Calculated properties

Q: What does r2SCAN+rVV10 give for Nb-La-Hf-O glass (cation ratio Nb:La:Hf = 50:35:15) (remark: a learned potential made the glass; this method failed its lab check; its conductivities tend to be low)?
A: The Allen-Feldman thermal conductivity (600 K) is 0.851 W/(m K).

Q: What does r2SCAN+rVV10 give for amorphous Sb35Se35Te30 (remark: a learned potential made the glass; this method failed its lab check; its conductivities tend to be low)?
A: The Allen-Feldman thermal conductivity (600 K) is 0.164 W/(m K).